Relaxed structures from a DFT study of La on Hf's site next to Nb on Hf's site in HfO2 (P21/c)

They can include metastable forms, forms that only their symmetry keeps from distorting, and reference structures, such as a clean host or a free molecule. Many lattices were held, and may come from another functional. Learned potentials proposed many of the starting structures, and made any amorphous part.

A supercell with the defect (46 Hf, 1 La, 1 Nb and 96 O atoms, charge +1, net moment 1 μB), relaxed in HSE06:
144
Lattice="-4.2489 10.3633 -5.2169 4.2489 10.3633 5.2169 11.0918 -5.1816 -5.2374" pbc="T T T"
La 7.856 5.279 -8.974
O 6.122 6.566 -7.876
O 6.549 3.728 -7.682
O 6.688 9.047 -7.736
O 8.49 11.231 -7.075
O 8.482 0.872 -7.043
O 3.353 6.03 -7.035
O 8.555 6.067 -6.866
Hf 5.091 10.136 -6.762
Hf 5.082 4.961 -6.749
Hf 7.286 2.348 -6.295
Hf 2.224 7.557 -6.337
Hf 7.291 7.551 -6.289
O 9.022 -1.704 -6.032
O 3.901 3.462 -6.011
O 9.02 3.458 -6.035
O 3.923 8.628 -6.042
O -1.264 8.682 -5.992
O 9.023 8.662 -6.028
O 10.865 -3.86 -5.438
O 0.646 6.414 -5.37
O 5.719 11.612 -5.351
O 10.846 11.571 -5.35
O 5.734 1.249 -5.335
O 10.852 1.251 -5.344
O 5.73 6.426 -5.306
O 10.896 6.466 -5.306
O 0.607 11.646 -5.333
O 6.218 3.921 -5.092
O 1.107 9.098 -5.134
O 6.209 9.104 -5.119
O 8.022 12.054 -4.452
O 8.043 1.715 -4.409
O 2.921 6.909 -4.424
O 8.024 6.941 -4.376
O 2.929 12.09 -4.438
O -2.017 12.288 -4.429
Hf -0.409 7.841 -4.259
Hf 9.706 13.133 -4.159
Hf 4.656 13.164 -4.159
Hf 9.783 -2.393 -4.146
Hf 4.656 2.803 -4.142
Hf 9.746 2.808 -4.131
Hf 4.64 7.991 -4.141
Hf 9.752 8.002 -4.134
Nb -0.446 13.252 -4.13
Hf 6.878 0.199 -3.698
Hf 11.962 0.217 -3.715
Hf 1.792 5.378 -3.699
Hf 6.867 5.406 -3.696
Hf 11.997 5.417 -3.681
Hf 1.739 10.62 -3.728
Hf 6.852 10.567 -3.701
Hf 11.975 10.568 -3.705
Hf 6.879 15.756 -3.716
O 8.604 -0.881 -3.424
O 3.49 4.312 -3.408
O 8.593 4.332 -3.436
O 3.447 9.503 -3.434
O 8.581 9.496 -3.415
O 3.476 14.675 -3.431
O 8.584 14.672 -3.431
O -1.137 9.487 -3.302
O 0.191 11.832 -2.766
O 5.308 1.327 -2.726
O 10.419 1.329 -2.748
O 0.226 6.539 -2.73
O 5.298 6.528 -2.719
O 10.415 6.521 -2.727
O 10.408 11.645 -2.748
O 5.293 11.693 -2.741
O 5.31 16.879 -2.743
O 5.787 -1.339 -2.513
O 10.876 3.845 -2.508
O 0.685 3.862 -2.503
O 5.79 3.85 -2.483
O 5.761 9.032 -2.511
O 10.903 9.025 -2.516
O 0.665 14.248 -2.504
O 5.787 14.198 -2.518
O 0.729 9.123 -2.433
O 2.491 0.871 -1.781
O 7.612 0.852 -1.813
O 2.511 6.04 -1.808
O 7.597 6.043 -1.795
O 12.732 6.069 -1.832
O 2.468 11.241 -1.829
O 7.609 11.236 -1.824
O 2.512 16.415 -1.804
Hf 4.198 10.161 -1.551
Hf 4.237 15.311 -1.565
Hf 4.217 -0.21 -1.536
Hf -0.909 4.961 -1.526
Hf 4.252 4.993 -1.537
Hf 9.327 4.974 -1.536
Hf 9.328 10.15 -1.544
Hf -0.896 15.332 -1.501
Hf -0.871 10.18 -1.347
Hf 1.342 2.419 -1.123
Hf 6.45 2.362 -1.105
Hf 11.534 2.371 -1.113
Hf 1.344 7.514 -1.052
Hf 6.444 7.569 -1.092
Hf 11.553 7.565 -1.089
Hf 6.445 12.735 -1.092
Hf 1.346 12.771 -1.079
Hf 1.282 17.916 -1.117
O 3.115 3.475 -0.803
O 8.151 3.457 -0.825
O 13.182 3.49 -0.824
O 8.155 8.646 -0.811
O 3.021 8.652 -0.81
O 3.058 13.827 -0.821
O 4.888 6.438 -0.11
O 9.991 6.441 -0.126
O 4.874 11.622 -0.139
O 0.113 19.326 -0.027
O 0.266 3.932 0.109
O 10.45 3.924 0.097
O 5.34 9.115 0.089
O 10.469 9.106 0.096
O 0.253 14.28 0.117
O 5.361 14.29 0.101
O 5.326 3.912 0.153
O 0.24 9.104 0.158
O 2.086 6.876 0.785
O 7.179 6.924 0.804
O 12.309 6.897 0.782
O 2.096 12.084 0.795
O 7.181 12.085 0.802
O 2.034 17.318 0.815
Hf 3.797 7.999 1.069
Hf 8.905 7.992 1.07
Hf 3.8 13.17 1.069
Hf 6.026 5.424 1.535
Hf 6.006 10.579 1.512
O 2.682 4.309 1.753
O 2.605 9.482 1.81
O 7.726 9.495 1.814
O 2.633 14.697 1.793
O 4.439 6.532 2.492
O 4.463 11.709 2.46
O 4.928 9.037 2.68
Hf 3.339 10.138 3.673
